Computed values

formula; space group; case; theory; remark; result
TiS (titanium monosulphide); P-6m2; P on the S site, sublattice concentration 1/27; r2SCAN; -; "unit-cell parameter a 3.267 angstrom; unit-cell parameter c 3.216 angstrom; average distance from the dopant site to its 6 nearest neighbors 2.473 angstrom; atomic volume change ΔΩ/Ω0 0.200 %"
AuCu3-type uranium trialuminide; -; Si on the Al site, sublattice concentration 1/24; r2SCAN; "not the ground state; doubtful: it includes the strain energy of another functional's geometry"; energy of substitution -0.1 eV
Sc2Ge; P4/nmm; Bi substituting for Ge, 1 in 8; r2SCAN; -; energy of substitution 0.4 eV
Cd3AlGa2As3Se3; Cm; -; PET-OMat-S (machine-learned potential); -; bulk modulus 51 GPa
V6Au; R-3; (10-10) surface, 6.4 Å film; r2SCAN; -; "average distance from each atom to its closest neighbor 2.421 angstrom; film thickness t from the outermost nuclear positions 5.341 angstrom; shortest interatomic contact 2.327 angstrom"
A15 Ti3Pd; -; Ag on the Pd site, sublattice concentration 1/8; r2SCAN; -; energy of substitution 1.4 eV
CsRbHCl; R3m; (11-20) slab, 6.8 Å thick; PBEsol+D3(BJ); -; ionization energy 3.3 eV
La-Pd-Cu compound La2PdCu3; Fmmm; neutral missing Pd atom, 36-atom supercell, referenced to the pure elements; PET-OMat-S (machine-learned potential); -; formation energy 1.8 eV
Fe-Ir-Pt compound FeIrPt6; I4/mmm; (100) slab, 3.9 Å thick; HSE06; doubtful: it includes the strain energy of another functional's geometry; surface formation energy 2.3 J/m²
Cu3Si2; R-3m; -; r2SCAN; -; DOS near EF (about ±0.4 eV) 0.264 states/eV per atom
Bi3AsTe3; P21/m; (010) slab, 10.8 Å thick; r2SCAN; -; E_vac − EF 4.6 eV
Sr-Au-Ag-Al compound Sr2AuAg3Al4; C222; In on the Al site (site 2 of 3), sublattice concentration 1/12; PBEsol; -; energy of substitution 0.0 eV
Bi3AsSe3; P21/m; (010) slab, 10.5 Å thick; optB86b-vdW; doubtful: it includes the strain energy of another functional's geometry; surface formation energy 0.6 J/m²
potassium ruthenium bromide K2RuBr6; C2/m; neutral missing Br atom (2-fold site), 36-atom supercell, referenced to the pure elements; PBEsol; -; formation energy 1.2 eV
Ga2S2Te; I41md; Sb on the S site, sublattice concentration 1/12; PBEsol; doubtful; "M_tot per cell 0.110 Bohr magnetons; largest single-site spin moment (m_max) 0.020 Bohr magnetons"
CrB-type niobium monoboride; -; S on the B site, sublattice concentration 1/14; r2SCAN; -; "unit-cell parameter a 3.313 angstrom; cell parameter along the b axis 8.765 angstrom; unit-cell parameter c 3.201 angstrom; average distance from the dopant site to its 2 nearest neighbors 2.174 angstrom; atomic volume change ΔΩ/Ω0 1.755 %"
CdSiSb2; I-42d; (110) slab, 9.0 Å thick; HSE06; -; surface formation energy 0.5 J/m²
hexagonal magnesium diboride; -; (10-11) slab, 8.5 Å thick; HSEsol; -; E_vac − EF 3.4 eV
sodium lithium strontium phosphide Na2Li2SrP2; R-3m; neutral antisite Na on the Li sublattice, 49-atom supercell, referenced to the pure elements; r2SCAN; -; formation energy 0.8 eV
Co2NiAl5; R-3m; Hg substituting for Al (site 3 of 3), 20% Hg; LDA; -; "DOS near EF (about ±0.4 eV) 0.880 states/eV per atom; spin polarization near EF -43.53 %; M_tot per cell 2.983 Bohr magnetons; largest single-site spin moment (m_max) 1.224 Bohr magnetons"
Hf2TaSSe5; -; 2D form; optB88-vdW; -; E_vac − EF 5.1 eV
Sc-Ru-Cu-Zn compound Sc4RuCu2Zn; R-3m; neutral antisite Cu on the Ru sublattice, 32-site supercell; r2SCAN+rVV10; -; DOS near EF (about ±0.4 eV) 0.643 states/eV per atom
Zr6N; C2/m; P substituting for N, 1 in 4; PBEsol; -; DOS near EF (about ±0.4 eV) 0.978 states/eV per atom
Li2CdSiO4; Pmn21; In substituting for Si, 1 in 4; N12-SX; -; "theoretical largest energy gap near the Fermi level 3.127 eV; theoretical E_LUMO − E_HOMO 0.820 eV; M_tot per cell 1 Bohr magnetons; largest single-site spin moment (m_max) 0.415 Bohr magnetons"
Er-Ru-Au-Sn compound ErRuAuSn; I-4m2; -; PET-OMat-S (machine-learned potential); doubtful: the cell and its end members may not have kept one structure; E_mix (ref. ErAu2Sn and ErRu2Sn, both Fm-3m) 197.7 meV atom⁻¹
cesium chromium sulfide CsCr5S8; C2/m; neutral He interstitial, 28-atom supercell, referenced to the pure elements; HSE06; "not the ground state; doubtful: it includes the strain energy of another functional's geometry"; formation energy 0.7 eV
V-Cr-Mn compound V4CrMn; P4/mmm; neutral antisite Mn on the vanadium sublattice (next to 1 Cr, 4 Mn and 9 V), 24-atom supercell, referenced to the pure elements; PBEsol; -; formation energy 0.0 eV
Nb-Ga compound Nb5Ga3; -; film, in (101) orientation,, thickness ~11 Å, Hf replacing the outermost Nb atoms; HISS; -; DOS near EF (about ±0.2 eV) 0.556 states/eV per atom
InGaF6; P-31c; neutral Ga-on-In antisite, 48-atom cell, from the pure elements; r2SCAN; -; formation energy -0.1 eV
TaVSi2P2; P4mm; -; GAM; -; theoretical E_gap 0.0 eV
anticotunnite dilithium oxide; -; Cd on the Li site (3-fold site), sublattice concentration 1/32; HSE06; -; energy of substitution 5.2 eV
TaNiP; Pnma; (100) surface, 12.1 Å film; PBEsol; -; E_vac − EF 5.0 eV